compound; system; theory; remark; areal density of Hf(film)–Ir(electrode) contacts [per nm²]; min. contact length (film Hf to electrode Ir) [angstrom]; mean contact distance between the film's hafnium and the electrode's iridium atoms [angstrom]
a shorted capacitor of polar (Pca21) HfO2 (001) between O-ended IrO2(100) electrodes; 8 cation planes thick, rutile IrO2 strained to fit the film, abrupt single-domain model, polarization counted from cubic fluorite, at the interface that the polarization points away from; r²SCAN+rVV10; "not checked against measurements; the electrode is strained by up to 5.1%; the film became distorted at an interface; the film reconstructed here"; 14.0; 2.89; 3.31